Crystal, System, Theory, Remark, Result
"P42/nmc tetragonal Hf0.75Zr0.25O2, Sr on 6.25% of cation sites, compensating O vacancies on 3.12% of O sites", "0 GPa, Hf23Zr7Sr2O62 quasirandom supercell, single configuration", r²SCAN+rVV10, "not checked against measurements; the tetragonal cell is distorted, and is tetragonal only on average", pseudocubic short-axis length 5.108 angstrom; second-longest pseudocubic lattice parameter 5.112 angstrom; longest pseudocubic lattice constant 5.154 angstrom
gas-phase Hf-atom loss from the Hf(OH)⁺ cation to form OH⁺, -, ωB97M-V//ωB97X-D3(BJ), not checked against measurements; spin-contaminated; an atom's spin-orbit lowering may be too small, dissociation energy at 0 K 12.19 eV